Simulation summary

When H interstitial in low-density amorphous InGaZnO4 (5.24 g/cm³) (q = -1, hydroxyl site: O coordinated by Zn (1.96 Å), Zn (2.16 Å), In (2.22 Å), next O 1.97 Å away from H) is calculated with DFT (r2SCAN) (remark: a learned potential made the glass; this method's wavenumbers just missed their lab check), the harmonic O–H stretch wavenumber is 3411 cm⁻¹, the d_O-H is 0.984 Å and the Bader charge of the hydrogen atom is 0.62 e.